Calculated properties

Task: estimate the TM result for monoclinic In₄PAsSb₂ (No. 8).
Answer: DOS within ~0.4 eV of EF 0.061 states/eV per atom

Q: What does r2SCAN give for hexagonal Cu₂AsTe (No. 187)?
A: The DOS within ~0.2 eV of EF is 0.471 states/eV per atom, the avg. Fermi velocity vF is 7.519 10⁵ m/s, the polarization-averaged intraband plasma energy is 7.316 eV, the Drude ħω_p (ab-plane component) is 6.822 eV, the c-axis Drude plasma frequency is 8.213 eV and the directionally averaged resistivity–mean free path product is 8.666 10⁻¹⁶ Ω m².